Simulation summary

regular Si-Si bond with added 2 H near the interface of SiO2 on Si(001), 0.2 angstroms inside the SiO<sub>2</sub> (amorphous) from interface 2
functional: HISS
remark: one site in one model; one charge is only metastable; the passivant doesn't stay bonded at the defect; the same calculation in HSE06 missed its lab check
thermodynamic transition level ε(+2/0) relative to the Si valence band maximum: -0.45 eV

Si dangling bond with three Si back-bonds in the near-interface region of Si(001) covered by HfSiO<sub>4</sub>, 0.7 Å inside the Si from interface 1, where its top (001) surface meets HfSiO<sub>4</sub>
functional: r2SCAN meta-GGA
remark: one site in one model; the same calculation in HSE06 failed its lab check
thermodynamic transition level ε(0/-1) relative to the Si valence band maximum: 0.67 eV